Calculated properties

Formula; Symmetry; Case; Functional; Seebeck coefficient at 600 K (doping 1e+18 per cm³) [μV/K]; Seebeck coefficient at 600 K (doping 1e+19 per cm³) [μV/K]; Seebeck coefficient at 600 K (doping 1e+20 per cm³) [μV/K]; Seebeck coefficient at 600 K (doping 1e+21 per cm³) [μV/K]
Br2 O5 Sb4; #14; valence-band holes; r2SCAN+SOC; 621; 425; 247; 110